tetragonal YSbS (space group P4/nmm, no. 129) by rev-vdW-DF2 => average DOS within approximately ±0.4 eV of the Fermi level 0.103 states/eV per atom
tetragonal ScTaPd6 (space group P4/mmm, no. 123) by r2SCAN meta-GGA => average DOS within approximately ±0.4 eV of the Fermi level 0.438 states/eV per atom